Simulation summary

## RhIn (space group #198)
r²SCAN results
E_f: -0.39 eV atom⁻¹

## Cd2TiO4 (space group C2/m)
PBEsol+U results
electron band mass: 0.29 m_0

## TaNi2As2 (space group #164)
DFT-LDA results
E_f: -0.34 eV atom⁻¹

## LiCa2PSe (space group #123), under biaxial strain of -4.5% in the (001) plane, other dimensions fixed
DFT-LDA results
calculated minimum direct band gap: 1.071 eV

## Zn2CdO3 (space group #71)
HSE results
remark: doubtful
calculated minimum direct band gap: 0.721 eV

## Hf3Te2SH3Br3 (space group #8)
r2SCAN+D3(BJ) results
remark: doubtful
electron band mass: 0.62 m_0

## LaScIn2O6 (space group #148), uniaxial strain ∥ [11-20]: -0.8%
r²SCAN results
strain energy per atom: 0.551 meV atom⁻¹
longitudinal stress in uniaxial tension (+) or compression (−): -1.453 GPa

## Mo3S3Se2Te (space group P3m1), +0.8% uniaxial strain along [1-100]
HSE06+D3(BJ) results
strain energy per atom: 0.769 meV atom⁻¹
longitudinal stress in uniaxial tension (+) or compression (−): 1.633 GPa

## Au3Ag2Sn (space group #155)
HSE results
lowest Γ-point phonon frequency excluding acoustic modes (imaginary reported as negative): 47.07 cm-1

## Ti3MoSi2 (space group #42)
r²SCAN results
lattice parameter a: 4.951 Å
lattice constant b: 8.433 Å
lattice parameter c: 8.645 Å
density: 5.442 g/cc
mean nearest-neighbor separation: 2.552 Å
minimum distance from Ti to its nearest neighbors: 2.586 Å

## CdI2-type vanadium(II) iodide (space group #164), uniaxial strain ∥ [1-100]: -3%
GAM results
maximum spin magnetic moment on a single atom: 2.798 μB

## CaLiLuIn (space group #216)
optB86b-vdW results
lowest Γ-point phonon frequency excluding acoustic modes (imaginary reported as negative): 100.0 cm-1

## potassium hexafluoroosmate(V) (space group #166)
DFT-LDA results
calculated band gap: 0.78 eV

## CsZnSb (space group #187)
GGA-PBEsol results
remark: doubtful
mean electronic dielectric constant ε_∞: 14.75
mean long-wavelength refractive index: 3.840

## PdAu3 (space group #69)
TM results
calculated band gap: 0.00 eV

## YHfPt4Ge2 (space group #187)
DFT-LDA results
atomic volume: 17.2 Å^3/atom